Simulation summary

a (101)-oriented Zr4TiSnO12 surface in P21 was studied in r2SCAN, where its γ_surf equals 1.3 J m-2.
Within HSE06, Cs2RbTlCu4Ge4Se12 in P4cc is found to have a ΔE_f of -0.6 eV/atom.
Ca3LaSb3 in P213 was studied in HSEsol, of the electrons alone, at long wavelengths, where its birefringence equals 0.000 and its index of refraction equals 3.437.
a (012)-oriented TaNiIr surface in Pnma (treated as non-magnetic) was studied in r2SCAN, where its γ_surf equals 2.6 J m-2.
Within r²SCAN+U, LaCu2CmO4 in R-3m is found to have a maximum magnetic moment on an individual atom of 6.44 μB, a spontaneous magnetization of 0.00 T and a lowest energy among non-FM spin configurations, referenced to FM of -17 meV per magnetic atom.
Be2TeSe in I-42d (carriers: holes) was studied in a model fitted to full electron-phonon transport (PBEsol, on bands fitted to HSE06's, with spin-orbit coupling), where its p-type PF_max (averaged over directions, model fitted to full electron-phonon matrix elements) equals 24 μW/(cm K²).
Mg6PdO8 in Fm-3m (temperature: 300) was studied in HSE06, where its lattice thermal conductivity along the most conductive direction at 300 K from the Boltzmann transport equation with HSE06 equals 15.53 W/(m K), its average isotopically pure lattice thermal conductivity at 300 K (BTE, HSE06) equals 16.02 W/(m K), its HSE06-BTE ratio of four-phonon to total scattering for heat-conducting modes at T = 300 K equals 4.4 %, its Λ at κ_cum/κ_L = 0.5 (HSE06 phonon BTE, 300 K) equals 49.9 nm, its a-axis lattice thermal conductivity at 300 K (BTE, HSE06) equals 15.53 W/(m K) and its κ_ph,b (300 K, HSE06 BTE) equals 15.53 W/(m K).
HfZrRh2Sb2 in P-4m2 was studied in r²SCAN with the gap of HSE06, with independent particles, where its k_film(365 nm) equals 3.01 and its refractive index n of the film at 365 nm equals 4.16.
La3Mg in P4/mmm was studied in r2SCAN, where its ΔE_f equals 0.0 eV/atom.
Within r2SCAN, a (110)-oriented YCoC surface in P42/mmc is found to have a γ_surf of 2.2 J m-2.
Within HSE06, TbGaF4 in Cm (remark: 4f levels left out) is found to have a calculated minimum direct band gap of 3.83 eV.
Within r2SCAN, YCu3Ga2 in P6/mmm is found to have a second-largest principal plasma energy ħω_p as a fraction of the largest of 0.86, a flat-surface absorptance averaged over the solar spectrum of 39 %, a luminous transmittance in daylight (10 nm film) of 34 %, a plasmonic FOM (−Re ε/Im ε) at 633 nm of 0.27, an optical reflectance for 633 nm light of 56 % and a polarization contrast in reflectance at 633 nm of 10 points.